Simulation summary

r2SCAN+rVV10 with HSE06 band edges gives F_{S} in orthorhombic germanium(II) sulfide (growth conditions giving the lowest defect formation energy) a formation energy E_f of the defect with charge +1 for a Fermi level at the top of the valence band of 0.42 eV, a formation energy E_f of the defect with charge 0 for a Fermi level at the top of the valence band of 1.61 eV and a formation energy E_f of the defect with charge -1 for a Fermi level at the top of the valence band of 2.52 eV.
r2SCAN with HSE06 band edges gives N_{O} in Mg₄Sb₂O₉ in P3̄c1 (6f site at (0.29, 0, 0.25), at the chemical potential limit giving the lowest defect formation energy) a formation energy E_f of the defect with charge +1 for a Fermi level at the top of the valence band of 2.86 eV, a formation energy E_f of the defect with charge 0 for a Fermi level at the top of the valence band of 3.90 eV and a formation energy E_f of the defect with charge -1 for a Fermi level at the top of the valence band of 6.50 eV.